{"compound": "KLaSn2O6", "space_group": "P4/mmm", "system": "+1.6% biaxial strain in the (001) plane", "method": "PBEsol", "ΔE vs. the undeformed cell [meV atom⁻¹]": 6.423, "average in-plane normal stress (+ tensile, − compressive) [GPa]": 4.707}
{"compound": "monoclinic InCu2ScO4", "space_group": "C2/m", "system": "(010)-plane biaxial strain: +3%", "method": "PBEsol+U", "ΔE vs. the undeformed cell [meV atom⁻¹]": 20.41, "average in-plane normal stress (+ tensile, − compressive) [GPa]": 7.942}